Calculations on a regular Ga-O bond near the interface of HfO2 on GaN(0001) (0.0 Å into the GaN from interface 1, the Ga face, (0001), of GaN against HfO2, total charge 0, reaction: among the atoms of Ga-O + H2, a step that breaks O-Hf, O-Hf, Hf-O, Hf-O, Hf-H, Hf-O, O-Hf and H-H and forms O-H, O-Hf, Hf-O, O-Hf, Hf-O, Hf-O, Hf-H and Hf-O) with DFT-HSE06 (remark: one path at one site in one model; a more direct path may be much lower; may include a change elsewhere in the stack; the top is that of the reactants' approach, before the bond breaks; not checked against measurements) yield a forward reaction barrier of 0.08 eV and a reverse energy barrier of 0.30 eV. With BEEF-vdW on rev-vdW-DF2 geometries, we obtain for an ordered monolayer of the phosphonic acid C6H7O3P (R-PO(OH)2 → RPO3H* + ½ H2, R = phenyl) on bare Re(0001) (3.81 molecules per nm², 2 per cell) (remark: not checked against measurements) an energy change per molecule on reaction of the gas with the uncoated surface (negative if energy is released) of -2.03 eV and a bare-surface work function Φ0 of 5.24 eV. With r2SCAN on r2SCAN+rVV10 geometries, we obtain for the reaction In-O + NH3 → In-NH2 + H-O of one molecule with one In-O bond in amorphous phase of In2O3 (single 2.1 Å bond chosen for low ETS, 5 O around the attacked In and 4 In around the leaving O, whose other bonds make 109°, 122° and 123° with this one) (remark: the same calculation in r2SCAN+rVV10 missed its lab check on reaction energies; a learned potential made the glass; other bonds change too; the search is unsure in glasses with a metal; includes a lasting rearrangement of the glass) an energy change on reaction, starting from the free gas and the gas-free glass (negative when favoured) of 0.93 eV. Calculations on polar orthorhombic HfO2 (space group Pca2_1) with compensating V_O on 3.12% of O sites and La on 12.5% of cation sites, the dopants filling adjacent cation planes normal to the b axis in turn (zero stress, Hf28La4O62 supercell, homogeneous switching with the polar and spacer layers exchanging roles) with r2SCAN+rVV10 (remark: this method missed its lab check; real films switch at far lower fields) yield a forward intrinsic coercive field (maximum-slope estimate from the switching path) of 14.7 MV/cm and an intrinsic coercive field from the maximum slope of the switching path, backward of 10.0 MV/cm. Calculations on the MoN/o-ZrO2/MoN stack in short circuit ((001)-oriented Pca2_1 film, N-terminated (0001) electrodes) (MFM stack with abrupt interfaces, single-domain FE of 8 cation layers, NiAs-type MoN strained to the FE lattice, P counted from nonpolar cubic fluorite) with PBEsol on r2SCAN+rVV10 geometries (remark: not checked against measurements; the electrode is strained by up to 7.6%; an electrode reconstructed) yield an out-of-plane electric field Ez inside the film (negative if antiparallel to P) of 9.4 MV/cm. With r2SCAN molecular dynamics, we obtain for one impact of a neutral 25 eV Kr atom on uncovered (-111) face of HfO2 in the monoclinic phase (incidence along the normal, b = 1.69 Å to O at the top and b = 0.10 Å to Hf at depth 0.9 Å below the top, aimed 0.1 Å from the highest Hf atom, slab at 0 K) (remark: not checked against measurements; one trajectory, not a mean) a polar exit angle θf of scattered Kr, measured from the normal of 16 deg and a Kr scattering angle on reflection (0 = undeflected) of 164 deg. With r2SCAN+rVV10, we obtain for the band of the antisymmetric C-H stretch of CH3 bonded to N (the lower in wavenumber of 2 such; 2 modes per cell) at the reacting site after the step SiMe3(NMe2) → SiMe3* + NMe2* on p(2×2)-O on Ru(0001) at a quarter monolayer in hcp hollows (cell area 1.0 nm²) (remark: such values missed their lab check in r2SCAN+rVV10; the product may have lower forms) an intensity-weighted band centre (harmonic) of 3033 cm-1, a ν_anh (Morse estimate) of 2901 cm-1 and a harmonic wavenumber ν̃ of the deuterated analogue (D instead of H) of 2247 cm-1. Calculations on the Langmuir–Hinshelwood step MoCl4* + Si* → MoCl3* + SiCl* on Si-precovered (16.9 Si per nm²), Si-terminated tetragonal MoSi2(112) (surface cell area 1.24 nm²) with harmonic transition-state theory on r2SCAN+rVV10//rev-vdW-DF2 (remark: the same calculation in rev-vdW-DF2 missed its lab check on clean surfaces' barriers; the surface itself rearranges; the layer rearranges into a lower form than its reference; the layer has a lower arrangement that the search missed; may be too fast, as any rise to the separated fragments isn't counted) yield a common logarithm of the rate constant of the forward reaction in s⁻¹ per site, at 200 °C and unit coverages of 9.1, a common logarithm of the rate constant of the forward reaction in s⁻¹ per site, at 300 °C and unit coverages of 9.8 and a common logarithm of the rate constant of the forward reaction in s⁻¹ per site, at 400 °C and unit coverages of 10.4.